Calculated properties

r2SCAN+rVV10 predicts that GaS (gallium(II) sulfide) (P42/m) has a net magnetic moment μ of 0.00 μB/atom.
r2SCAN gives sodium nickel silicide (NaNi2Si2) (I4/mmm) a net magnetic moment μ of 0.00 μB/atom.
r2SCAN predicts that Sr2Si2H7 (P-3) has a net magnetic moment μ of 0.00 μB/atom.
r2SCAN predicts that strontium ruthenium oxide (Sr2Ru3O8) (C2/m) has a net magnetic moment μ of 0.00 μB/atom.
r2SCAN gives Mg3Hf5O13 (P1) a net magnetic moment μ of 0.00 μB/atom.
HSE06 predicts that lead copper oxide (PbCuO2) (Imma) has a net magnetic moment μ of 0.00 μB/atom.
r2SCAN predicts that Mn4GeBi (P4/nmm) has a net magnetic moment μ of 0.05 μB/atom.
r2SCAN+rVV10 predicts that thallium samarium molybdenum oxide (TlSmMo2O8) (Pbcn) (remark: 4f moments left out) has a net magnetic moment μ of 0.00 μB/atom.